First-principles data

Q: What does rev-vdW-DF2 give for an ordered monolayer of the alcohol C18H38O (R-OH → RO* + ½ H2, R = octadecyl) on clean aluminum (111) surface (packing density 4.84 molecules/nm², 1 per supercell) (remark: not checked against measurements)?
A: The work function of the bare surface is 4.32 eV.

Task: estimate the r²SCAN+rVV10 result for polar orthorhombic (Pca21) HfO2 with Y on 6.25% of the cation sites and compensating vacancies on 1.56% of the O sites (film orientation (001), biaxial strain 0%, one Hf30Y2O63 SQS, switching path: uniform, polar ↔ spacer layer swap) (remark: this method missed its lab check; real films switch at far lower fields).
Answer: intrinsic Ec from the steepest slope of the path (forward) 14.4 MV/cm and intrinsic coercive field from the maximum slope of the switching path, backward 10.6 MV/cm

Task: estimate the HSE06 hybrid DFT result for Fe on Ga's site next to Li on Ga's site in wurtzite GaN (P63mc) (charge -1, spin 3, about Cs symmetry, nucleus: Fe with 4 N at 1.88 to 2.00 Å, part of the defect and with the most spin) (remark: a state with opposed spins is lower; not HSE06's ground state).
Answer: net unpaired spin inside the atomic Voronoi polyhedron 4.109 electrons, s-projected spin magnetization within the atom's PAW sphere 0.019 electrons, p-orbital spin population in the atom's PAW sphere 0.089 electrons and Nd↑ − Nd↓ in the atom's PAW sphere 3.912 electrons

Task: estimate the rev-vdW-DF2 result for the band of the Si-N stretch of NH2 bonded to Si (3 modes per cell) at the reacting site before the step N-H* + RuCp2 → N-Ru(C5H5)* + CpH on β-Si3N4(0001) surface terminated with 6.0 NH2 and 6.0 NH per nm² (simulation cell of 1.5 nm²).
Answer: avg. bond length (stretching bonds) 1.741 Å